First-principles data

1. yttrium rhodium germanide (YRh2Ge2) in No. 139, (100) face, thickness t = 8.2 Å: DFT (r2SCAN) density of states within about 0.2 eV of the Fermi level 0.537 states/eV per atom
2. NaCl-type HfC, (001) face, thickness t = 13.9 Å: DFT (r2SCAN) density of states within about 0.2 eV of the Fermi level 0.129 states/eV per atom
3. magnesium tin arsenide (Mg2Sn2As3) in No. 160, (11-20) face, thickness t = 6.1 Å: DFT (LDA) density of states within about 0.2 eV of the Fermi level 0.267 states/eV per atom
4. Pd2GeSi in No. 11, (010) face, thickness t = 5.2 Å: DFT (PBEsol) (remark: doubtful) density of states within about 0.2 eV of the Fermi level 0.420 states/eV per atom
5. WGeSi in No. 63, (010) face, thickness t = 12.1 Å: PW91 density of states within about 0.2 eV of the Fermi level 0.491 states/eV per atom
6. SrCd2PSb in P3m1: DFT (PBEsol) density of states within about 0.2 eV of the Fermi level 0.034 states/eV per atom, shear modulus (Hill average) 25.14 GPa, Young's modulus (Hill average) 64.63 GPa, elastic constant C11 92.69 GPa, elastic constant C12 36.19 GPa, elastic constant C13 29.64 GPa
7. MnCo3 intermetallic in No. 221, (111) face, thickness t = 5.9 Å: vdW-DF-C09 (remark: doubtful) density of states within about 0.2 eV of the Fermi level 1.723 states/eV per atom
8. RuCo4 intermetallic in No. 12: vdW-DF-C09 density of states within about 0.2 eV of the Fermi level 1.517 states/eV per atom, spin polarisation near the Fermi level -18.15 %, largest spin moment on one atom 1.246 μB
9. europium oxide (EuO) in No. 225: DFT (r2SCAN) (remark: doubtful) density of states within about 0.2 eV of the Fermi level 0.561 states/eV per atom, spin polarisation near the Fermi level 82.21 %
10. chromium phosphide (CrP) in No. 194, (11-20) face, thickness t = 7.6 Å: DFT (PBE) (remark: doubtful) density of states within about 0.2 eV of the Fermi level 0.816 states/eV per atom
11. MnFe2Ni3 intermetallic in No. 10, (001) face, thickness t = 12.2 Å: DFT (PBEsol) density of states within about 0.2 eV of the Fermi level 1.049 states/eV per atom, spin polarisation near the Fermi level -11.85 %, largest spin moment on one atom 2.827 μB
12. Co in No. 225, (111) face, thickness t = 12.2 Å: DFT (PBE) density of states within about 0.2 eV of the Fermi level 0.977 states/eV per atom, spin polarisation near the Fermi level -69.56 %, largest spin moment on one atom 1.725 μB
13. L10 PdAu in P4/mmm, (110) surface, 8.0 Å film: PBE+SOC (remark: doubtful) density of states within about 0.2 eV of the Fermi level 0.953 states/eV per atom
14. CoNiSi in F-43m: DFT (PBE) density of states within about 0.2 eV of the Fermi level 1.504 states/eV per atom, mean Fermi velocity 1.987 10⁵ m/s, spin polarisation near the Fermi level -62.57 %, largest spin moment on one atom 1.164 μB
15. CoPtGeSi in No. 26, (010) face, thickness t = 12.1 Å: DFT (PBEsol) density of states within about 0.2 eV of the Fermi level 0.353 states/eV per atom
16. fully lithiated graphite (LiC6), (10-10) face, thickness t = 3.7 Å: PBE+D3(BJ) density of states within about 0.2 eV of the Fermi level 0.191 states/eV per atom
17. HfRh3 intermetallic in No. 221: DFT (r2SCAN) density of states within about 0.2 eV of the Fermi level 0.809 states/eV per atom, mean Fermi velocity 4.645 10⁵ m/s
18. ZrPtSi2 in Pmn21: DFT (LDA) density of states within about 0.2 eV of the Fermi level 0.273 states/eV per atom
19. tantalum silicide (TaSi2) in No. 139, (001) face, thickness t = 12.2 Å: DFT (PBEsol) density of states within about 0.2 eV of the Fermi level 0.328 states/eV per atom
20. Co3Si in P63/mmc, (0001) surface, 5.9 Å film: DFT (PBEsol) density of states within about 0.2 eV of the Fermi level 1.235 states/eV per atom, spin polarisation near the Fermi level -66.35 %, largest spin moment on one atom 1.367 μB
21. AuSn, (10-10) film, about 12 Å thick, with Cd for the outermost Sn: r²SCAN+rVV10+SOC (remark: doubtful) density of states within about 0.2 eV of the Fermi level 0.373 states/eV per atom
22. Ti4C3N in No. 166, (11-20) face, thickness t = 6.0 Å: DFT (PBEsol) density of states within about 0.2 eV of the Fermi level 0.461 states/eV per atom
23. TiTaCN in No. 160, (11-20) face, thickness t = 7.7 Å: DFT (PBEsol) (remark: doubtful) density of states within about 0.2 eV of the Fermi level 0.423 states/eV per atom
24. hafnium zirconium nitride (HfZrN2) in No. 123: WC density of states within about 0.2 eV of the Fermi level 0.319 states/eV per atom, mean Fermi velocity 9.862 10⁵ m/s